Simulation summary

[GW (G₀W₀@r2SCAN)] scandium sesquioxide (R-3c): theoretical bandgap energy = 6.60 eV [experiment: Sc2O3 (cubic, Ia-3): band gap = 6.0 eV]
[r2SCAN+rVV10] BaCr₂O₅ (Pmmn), +4.5% uniaxial strain along [001]: strain energy Es = 3.208 meV per atom, uniaxial normal stress (compression negative) = 1.757 GPa